Computed values

Task: estimate the optB88-vdW result for TiAu4 [I4/m].
Answer: DOS near EF (about ±0.4 eV) 0.783 states/eV per atom

Q: What does HISS give for neutral Zn_i in Sc3Co2Zn3 [P-62m] (24 atoms per supercell)?
A: The DOS near EF (about ±0.4 eV) is 0.516 states/eV per atom.

Q: What does DFT-HSE06 give for AgGa2Al3 [C2/m] (remark: doubtful)?
A: The DOS near EF (about ±0.4 eV) is 0.320 states/eV per atom.

Q: What does DFT-r2SCAN give for neutral V_S (3-fold site) in Mn4GeS8 [R-3m] (26 atoms per supercell)?
A: The DOS near EF (about ±0.4 eV) is 0.299 states/eV per atom, the spin polarization ratio near the Fermi energy is 85.79 %, the cell spin magnetic moment is 30.03 Bohr magnetons and the maximum site-projected spin moment is 4.212 Bohr magnetons.

Task: estimate the DFT-PBEsol result for neutral H_i in MgIrZn2O6 [R3] (40 atoms per supercell).
Answer: DOS near EF (about ±0.4 eV) 0.524 states/eV per atom

Q: What does r2SCAN+D3(BJ) give for neutral Ta_Ti in TiTaO4 [P21/c] (36 atoms per supercell)?
A: The DOS near EF (about ±0.4 eV) is 0.297 states/eV per atom, the spin polarization ratio near the Fermi energy is 50.33 %, the cell spin magnetic moment is 6.815 Bohr magnetons and the maximum site-projected spin moment is 0.766 Bohr magnetons.

Q: What does DFT-PBEsol give for Ba4Sn2Bi5 [P2/m]?
A: The DOS near EF (about ±0.4 eV) is 0.481 states/eV per atom.

Task: estimate the DFT-r2SCAN result for neutral Nb_Mo in NbMoO4 [I-4m2] (30 atoms per supercell).
Answer: DOS near EF (about ±0.4 eV) 0.194 states/eV per atom